First-principles data

compound; space group; case; method; remark; result
SiF3-N(SiH3)2 + H3PO4 reaction in water (Si–N bond breaking, silicon nitride cluster model); -; no further explicit waters, etchant at 1 mol/L, associative path; ωB97M-V/SMD//B3LYP-D4; this method missed its lab check; G_rel of the product complex (25 °C, reference: infinitely separated reactants) 3.7 kJ/mol
initially bare NbN(100), after adsorbing 2.6 H per nm²; -; 0.78 nm² cell; r²SCAN+rVV10; -; "⟨q_Bader⟩, added H, CN_Nb = 1 -0.47 e; average H–Nb bond length of added H bonded to 1 Nb 1.804 angstrom"
reaction Ru(C2H5)Cp(CO)2* → Ru(C2H5)(CO)2* + (Cp)* on Ru(10-15) precovered with 4.1 C2H5 per nm²; -; 1.69 nm² cell; harmonic transition-state theory on r²SCAN+rVV10//rev-vdW-DF2; "the same calculation in rev-vdW-DF2 missed its lab check on clean surfaces' barriers; the barrier may be far too high, as the path may not begin at the reactant's lowest pose; the saddle has no imaginary mode on a rigid slab; any barrier to entering the layer is left out; DFT didn't follow the whole path; may be too fast, as any rise to the separated fragments isn't counted"; log10 of the probability of reaction per impinging gas molecule at 300 °C, provided the layer does not block it 0.0
an extra F atom in amorphous Mo2C; -; mean over cells, no tunneling; r²SCAN + harmonic transition-state theory; "not checked against measurements; a site's energy may be too low, if the glass itself settled; a most stable site has a host atom moved to another place, and a lower one may have been missed; an unconverged hop may be higher; for H in metallic glasses such barriers are mostly above the measured ones; a learned potential made the glass; may be off by several orders of magnitude"; "diffusion coefficient at 25 °C as log₁₀(D/(m²/s)) -44.6; diffusion coefficient at 100 °C as log₁₀(D/(m²/s)) -37.0; diffusion coefficient at 400 °C as log₁₀(D/(m²/s)) -23.6"
the reactant complex of the gas-phase protolysis Sn(CH3O)Cl3 + CH3OH → Sn(CH3O)2Cl2 + HCl; -; singlet; ωB97X-D3(BJ); -; "d(Sn–Cl) for the bond broken by the reaction 2.30 angstrom; MBO of the Sn–Cl bond that breaks in the reaction 0.98; d(H–O) for the bond broken by the reaction 0.97 angstrom; MBO of the H–O bond that breaks in the reaction 0.93; distance between the Sn and O atoms that become bonded in the reaction 2.32 angstrom; tin-oxygen bond order from Mayer analysis for the bond that the reaction forms 0.33"
wurtzite zinc oxide; No. 186; substitutional P on the O site (P_O), net spin 1 μB at charge +2 and 0 μB at charge +1; DD-r²SCAN; "one charge is never the lowest (negative U); such barriers missed their lab check, and real ones can be far lower"; "ΔE_b for electron capture, q = +2 (classical, from potential energy curves along the configuration coordinate) 0.25 eV; non-radiative electron-capture barrier by Marcus theory, starting from charge state +2 0.17 eV; Marcus barrier height for hole trapping at the defect with charge +1 0.13 eV"
interstitial Zn in amorphous La2Si2O7; -; charge +2, Fermi level at mid-gap, mean over cells' lowest sites; HSE06 on r²SCAN geometries; "not checked against measurements; a learned potential made the glass"; solution energy with a gas-phase Zn atom as reference -1.95 eV
hexagonal gallium nitride; -; substitutional As on the N site paired with substitutional As on the N site (As_N–As_N), charge +1, spin 1/2, about Cs symmetry, nucleus: Ga with 4 N at 1.93 to 1.95 Å, 5.05 Å from the atom with the most spin, mean of 2 alike; DD-PBE0 on HSE06 geometries; -; "⁶⁹Ga nuclear quadrupole coupling eQV_zz/h -5.88 MHz; spin density integrated over the atom's Voronoi cell 0.005 electrons"
oxygen vacancy near the a-Al2O3/β-Ga2O3(-201) interface; -; 3.7 Å into the amorphous Al2O3 from interface 1, at a site bonded to 3 Al; HSE06; "one site in one model; this method missed its lab check"; Fermi contact coupling of 27Al at the atom carrying the most spin, charge state +1 699.9 MHz
free-standing single layer of 1T-PtSe2 with one adsorbed chromium atom; -; -; r²SCAN+rVV10 + spin-orbit coupling; "the same atoms are lower as another defect; such values missed their lab check"; "transition level ε(+1/0) measured from the VBM 0.51 eV; donor ionization energy (+1/0) 0.89 eV; charge-state transition energy E(+1/0) on the absolute vacuum scale -5.25 eV; acceptor ionization energy (0/-1) 1.20 eV; transition level ε(0/-1) measured down from the CBM 0.20 eV; charge-state transition energy E(0/-1) on the absolute vacuum scale -4.55 eV"
O vacancy with added Cl near the SiO2/Si(001) interface (model 2); -; 0.8 Å into the Si from interface 1; r2SCAN; "one site in one model; not checked against measurements"; "passivation energy relative to Cl2 molecules (negative if exothermic) with the Fermi level at Si midgap -0.70 eV; reaction energy ΔE of defect + HCl → passivated defect + 1/2 H2 (Fermi level at Si midgap, negative when exothermic) 0.27 eV"
P21/c ZrO2 with 6.25% of the cations replaced by Mg and 6.25% by W; -; stress-free, one quasi-random Zr28Mg2W2O64 cell; HSE06; not checked against measurements; "minimum pseudocubic lattice parameter 5.130 angstrom; intermediate edge length of the pseudocubic cell 5.169 angstrom; maximum pseudocubic lattice parameter 5.311 angstrom"